| crystal | symmetry | system | functional | remark | PL FWHM (300 K, hole capture, initial charge +1) [eV] |
|---|---|---|---|---|---|
| barium lanthanum niobium oxide (Ba2LaNbO6) | C2/m, no. 12 | point defect V_O, 4i Wyckoff site with reduced coordinates (0.27, 0, 0.2) | r2SCAN with HSE06 band edges | further charges may be stable | 0.60 |